1. Ag3Cu2Al3 (space group P3m1), neutral Al vacancy (next to 6 Ag and 6 Al), 32-atom cell, from the pure elements: PBEsol formation enthalpy 0.74 eV
2. (100) Zn$_{2}$Zr$_{4}$S surface (space group #12), 8.9 Å film: LDA (remark: doubtful: it includes the strain energy of another functional's geometry) surface energy γ 2.23 J m-2
3. AlGaInSb$_{3}$ (space group #38), Si dopant on an Al site, 1 in 4: PBEsol electronic density of states near the Fermi level (within about 0.4 eV) 0.347 states/eV per atom
4. (100) Ni$_{2}$SrSi$_{2}$N surface (space group #139), 3.8 Å film: vdW-DF2 E$_{vac}$ − E$_{F}$ 3.98 eV
5. (001) Ni$_{4}$ZrP$_{2}$ surface (space group #136), 7.1 Å film: MACE-MPA-0 (machine-learned potential) surface energy γ 1.99 J m-2
6. pyrochlore In$_{2}$Si$_{2}$O$_{7}$, Ge dopant on a Si site, 1 in 8: r2SCAN+D3(BJ)-ATM substitution energy E$_{sub}$ 3.11 eV
7. KCsTeCl$_{4}$I$_{2}$ (space group #119): HSE06 median optical transition energy 5.488 eV
8. BaMoFeP2 (space group I-4m2): SevenNet-l3i5 (machine-learned potential) lowest zone-center optical phonon frequency (negative if imaginary) 72.17 cm-1
9. PtCo$_{3}$Sc$_{2}$ (space group #194): PBEsol lattice parameter along the a axis 4.819 Å, unit-cell edge length c 8.349 Å
10. RaPo (space group Fm-3m): TASK m$_{e}$* 0.39 m_0
11. (001) AlKS$_{2}$ surface (space group #15), 5.1 Å film: HSE06 (remark: doubtful: the cells may differ in a second way, such as a distortion that only some of them made, so their differences needn't come from the stated change) computed E$_{gap}$ 3.83 eV
12. FePtCu2 (space group I-4m2), (100) surface, 5.5 Å film: PBEsol E$_{vac}$ − E$_{F}$ 4.96 eV
13. Sn$_{4}$InAg$_{15}$ (space group #123), neutral Sn monovacancy (site 1 of 2), 40-atom cell: r2SCAN mean outward displacement of first-shell atoms from the defect site -0.052 Å, maximum host-atom displacement Δr$_{max}$ 0.147 Å
14. AlLa$_{6}$Sb$_{2}$, thin film exposing the (10-10) face, about 7 Å thick (on the ordered crystal's own axes), with Lu for the outermost La: EV93 (remark: doubtful) electronic density of states near the Fermi level (within about 0.2 eV) 1.611 states/eV per atom
15. ordered Ta$_{0.5}$Nb$_{0.5}$V$_{5}$ (space group #12): PET-OMAD-S (machine-learned potential) bulk modulus B 164 GPa
16. (11-20) AlGa$_{2}$BAs$_{4}$ surface (space group #160), 3.9 Å film: HSE06 surface energy γ 0.44 J m-2
17. TeI$_{4}$ (space group #2), S dopant on an I site (1-fold site), 1 in 24: PET-OMat-S+D3(BJ) (machine-learned potential) substitution energy E$_{sub}$ 1.29 eV
18. HfS$_{2}$Cl$_{2}$ (space group #12), 2D sheet, 2 layers: optB86b-vdW computed minimum vertical band gap 1.795 eV
19. Pb$_{6}$YSr (space group #225), Sn dopant on a Pb site, 1 in 24: PBEsol substitution energy E$_{sub}$ -0.13 eV
20. (100) Ni$_{7}$HfAs$_{2}$ surface (space group #139), 3.7 Å film: HSE06 (remark: doubtful: it includes the strain energy of another functional's geometry) surface energy γ 1.61 J m-2
21. (0001) Al$_{4}$Pt$_{2}$Ru surface (space group #166), 13.7 Å film: HSE06 E$_{vac}$ − E$_{F}$ 4.84 eV
22. MgSb$_{2}$F$_{8}$ (space group #12), 2D sheet, 1 layer: HSE06+D3 electron affinity 1.13 eV
23. Sn$_{5}$Ge$_{2}$Si$_{5}$ (space group #1), Pb dopant on a Sn site (site 1 of 5), 1 in 10: SevenNet-l3i5 (machine-learned potential) substitution energy E$_{sub}$ 0.79 eV
24. Cs5CuSb2 (space group R-3m), (11-20) surface, 6.3 Å film: PET-MAD-S 1.6 (machine-learned potential) surface energy γ 0.18 J m-2